DFT results

MEAM (force field) gives MnCo4Ni3 (P-4m2) (-1.6% biaxial strain in the (100) plane) a volume of 11.0 Å³/atom.

PET-MAD-S 1.6 (machine-learned potential) gives Cl1 Mg2 P1 (P-6m2) a volume of 22.8 Å³/atom.